Calculated properties

* a-InGaZnO4, O atom (bonded to 1 Ga and 2 Zn; 3.36 Å from the defect) at interstitial H (charge -1; as a hydroxyl; nearest metals Ga at 2.5 Å, Zn at 2.7 Å, In at 3.0 Å, In at 3.2 Å and Zn at 3.6 Å): HSE06 on r2SCAN geometries (remark: such values missed their lab check; a learned potential made the glass; metals trap two of the electrons, and in HSE06 such forms are almost never as stable as charge +1; includes a lasting rearrangement of the glass) quadrupole coupling C_Q of ¹⁷O -3.10 MHz
* amorphous In-Ga-Zn oxide (In:Ga:Zn = 1:2:1), O atom (bonded to 3 Ga at 1.84 to 1.88 Å), defect-free, quenched sample 4: r2SCAN with semicore states (remark: such values missed their lab check; a learned potential made the glass) quadrupole coupling C_Q of ¹⁷O 5.79 MHz